Calculated properties

crystal  space group  case  theory  result
Cu3 Ni2 Pd4 Sn3  No. 156  on the lattice of Ni2Ag4Cu3Sn3  r²SCAN  mean distance to the nearest neighbour 2.640 Å; mean distance from the Pd site to its first shell of neighbours 2.922 Å
low-temperature monoclinic BaBiO3  P21/c  +1.2% shear strain between [010] and [100]  GGA-PBEsol  mean distance to the nearest neighbour 2.259 Å; shortest distance from O to its first shell of neighbours 2.133 Å; longest distance from O to its first shell of neighbours 2.300 Å
Ag3 Ba3 Ca1 Pd3 Sr2  No. 5  +2% biaxial strain in the (100) plane, other dimensions held  r²SCAN  mean distance to the nearest neighbour 3.072 Å; shortest distance from Ca to its first shell of neighbours 3.159 Å; longest distance from Ca to its first shell of neighbours 3.665 Å
Se1 Te1  No. 1  +1% uniaxial strain along [100], other dimensions held  HSE06+D3  mean distance to the nearest neighbour 2.507 Å; shortest distance from Se to its first shell of neighbours 2.376 Å; longest distance from Se to its first shell of neighbours 2.590 Å
Mn1 S2 Se2 V2  No. 12  spins 120° spiral  GGA-PBEsol  mean distance to the nearest neighbour 2.380 Å
Ag1 Li1 O4 W1  No. 82  on the lattice of NaLiWO4  GGA-PBEsol  mean distance to the nearest neighbour 1.902 Å; mean distance from the Ag site to its 4 nearest neighbours 2.339 Å
Se7 Te1 V2 Zr2  No. 6  on the lattice of Hf2Zr2Se7Te  r²SCAN+D3(BJ)  mean distance to the nearest neighbour 2.614 Å; mean distance from the V site to its 6 nearest neighbours 2.617 Å
Sn3Si3C4Ge2  Cm  +1.6% biaxial strain in the (001) plane, other dimensions held  r²SCAN  mean distance to the nearest neighbour 2.074 Å; shortest distance from C to its first shell of neighbours 1.843 Å; longest distance from C to its first shell of neighbours 2.405 Å
Ba2 La1 Nb1 O6  No. 12  +4.5% shear strain between [010] and [100]  HSE  mean distance to the nearest neighbour 2.172 Å; shortest distance from Ba to its first shell of neighbours 2.699 Å; longest distance from Ba to its first shell of neighbours 2.977 Å
Ni2 Si2 Zr1  No. 139  +4.5% shear strain between [100] and [001]  r²SCAN  mean distance to the nearest neighbour 2.356 Å; shortest distance from Si to its first shell of neighbours 2.231 Å; longest distance from Si to its first shell of neighbours 2.328 Å
Ag2Cd2InGa  Pm  +3.6% biaxial strain in the (001) plane, other dimensions held  r²SCAN  mean distance to the nearest neighbour 2.875 Å; shortest distance from Cd to its first shell of neighbours 2.921 Å; longest distance from Cd to its first shell of neighbours 3.687 Å
Cd1 Hg2 La1  No. 225  on the lattice of LaHg2Tl  GGA-PBEsol  mean distance to the nearest neighbour 3.216 Å; mean distance from the Cd site to its 8 nearest neighbours 3.216 Å
Co1 Hf3 Sb2 Ti3  No. 189  on the lattice of Hf3Zr3CoSb2  r²SCAN  mean distance to the nearest neighbour 2.805 Å; mean distance from the Ti site to its 13 nearest neighbours 3.220 Å
CoCrS2Br2  -  sheet, +2% uniaxial strain along a shortest lattice vector, other dimensions held  GGA-PBEsol  mean distance to the nearest neighbour 2.317 Å; height between the outermost atoms 5.689 Å; shortest distance from S to its first shell of neighbours 2.206 Å; longest distance from S to its first shell of neighbours 2.393 Å
Co2 Mn1 Si1  No. 225  on the lattice of MnRh2Si  r²SCAN  mean distance to the nearest neighbour 2.578 Å; mean distance from the Co site to its 8 nearest neighbours 2.578 Å
Nb1 Si2 Ti3  No. 42  on the lattice of ZrTi3Si2  r²SCAN  mean distance to the nearest neighbour 2.622 Å; mean distance from the Nb site to its 15 nearest neighbours 3.045 Å